Task: estimate the r²SCAN and r²SCAN+rVV10 result for Cd4TeSe3 in R3m.
Answer: wavenumber of the highest-lying longitudinal polar phonon 201 cm⁻¹

Q: What does r²SCAN give for delafossite AlCuO$_{2}$ in R$\bar{3}$m?
A: The wavenumber of the highest-lying longitudinal polar phonon is 881 cm⁻¹.

Task: estimate the r²SCAN result for tetragonal BaO$_{2}$ in I4/mmm.
Answer: wavenumber of the highest-lying longitudinal polar phonon 355 cm⁻¹

Task: estimate the r²SCAN result for TaScMg$_{2}$O$_{6}$ in R3.
Answer: wavenumber of the highest-lying longitudinal polar phonon 799 cm⁻¹

Task: estimate the r²SCAN and r²SCAN+rVV10 result for rhombohedral Bi$_{2}$Se$_{3}$.
Answer: wavenumber of the highest-lying longitudinal polar phonon 180 cm⁻¹

Task: estimate the r²SCAN+U+rVV10 and HSE06 result for V2OF7 in Cm.
Answer: wavenumber of the highest-lying longitudinal polar phonon 1118 cm⁻¹

Task: estimate the r²SCAN+U and HSE06 result for CrIn$_{2}$F$_{8}$ in C2/m.
Answer: wavenumber of the highest-lying longitudinal polar phonon 675 cm⁻¹

Task: estimate the r²SCAN result for CaZn2TeO6 in R3.
Answer: wavenumber of the highest-lying longitudinal polar phonon 733 cm⁻¹

Q: What does r²SCAN+U and HSE06 give for Cr$_{2}$BiSbO$_{8}$ in Cmmm?
A: The wavenumber of the highest-lying longitudinal polar phonon is 731 cm⁻¹.

Task: estimate the r²SCAN result for RuSi$_{2}$ in Cmce.
Answer: wavenumber of the highest-lying longitudinal polar phonon 474 cm⁻¹

Q: What does r²SCAN+U and HSE06 give for Mn$_{2}$La$_{2}$O$_{7}$ in Fd$\bar{3}$m?
A: The wavenumber of the highest-lying longitudinal polar phonon is 620 cm⁻¹.

Q: What does r²SCAN give for NpNa$_{5}$O$_{6}$ in C2/m?
A: The wavenumber of the highest-lying longitudinal polar phonon is 683 cm⁻¹.

Q: What does r²SCAN and r²SCAN+rVV10 give for Sn$_{2}$P$_{2}$Se$_{6}$ in P2$_{1}$/c?
A: The wavenumber of the highest-lying longitudinal polar phonon is 459 cm⁻¹.

Q: What does r²SCAN give for Ta$_{4}$Ca$_{3}$O$_{12}$F$_{2}$ in R$\bar{3}$m (remark: has imaginary modes)?
A: The wavenumber of the highest-lying longitudinal polar phonon is 787 cm⁻¹.

Task: estimate the r²SCAN+U and HSE06 result for Mn$_{4}$Sr$_{7}$O$_{13}$ in P2$_{1}$/c.
Answer: wavenumber of the highest-lying longitudinal polar phonon 770 cm⁻¹

Q: What does r²SCAN give for alpha-OsP4 in P21/c?
A: The wavenumber of the highest-lying longitudinal polar phonon is 523 cm⁻¹.

Q: What does r²SCAN give for Pb2O3 in R-3?
A: The wavenumber of the highest-lying longitudinal polar phonon is 541 cm⁻¹.

Task: estimate the r²SCAN+U and HSE06 result for V$_{3}$ZnO$_{8}$ in Iba2.
Answer: wavenumber of the highest-lying longitudinal polar phonon 1023 cm⁻¹

Q: What does r²SCAN+U and HSE06 give for TiCoSr$_{2}$O$_{6}$ in Fm$\bar{3}$m?
A: The wavenumber of the highest-lying longitudinal polar phonon is 780 cm⁻¹.

Task: estimate the r²SCAN result for Ag$_{2}$ZnS$_{4}$C$_{4}$N$_{4}$ in C2/c.
Answer: wavenumber of the highest-lying longitudinal polar phonon 2216 cm⁻¹

Task: estimate the r²SCAN+U and HSE06 result for monoclinic CoBa$_{2}$Si$_{2}$O$_{7}$.
Answer: wavenumber of the highest-lying longitudinal polar phonon 1048 cm⁻¹

Q: What does r²SCAN give for Mo$_{2}$ZnO$_{7}$ in P2$_{1}$?
A: The wavenumber of the highest-lying longitudinal polar phonon is 996 cm⁻¹.

Task: estimate the r²SCAN and HSE06 result for CuBi$_{2}$O$_{4}$ in I4cm.
Answer: wavenumber of the highest-lying longitudinal polar phonon 644 cm⁻¹

Task: estimate the r²SCAN and HSE06 result for monoclinic YbO$_{2}$H.
Answer: wavenumber of the highest-lying longitudinal polar phonon 3809 cm⁻¹